Computed values

| formula | space group | system | theory | remark | vertical emission energy for radiative hole capture at charge state 0 [eV] |
|---|---|---|---|---|---|
| monoclinic HfO2 | P21/c | Sn on Hf's site next to interstitial H, net spin 0 μB at charge +1 and 1 μB at charge 0 | r2SCAN | one charge is never the lowest (negative U); the host also self-traps holes; such energies were too low in their lab check | 2.46 |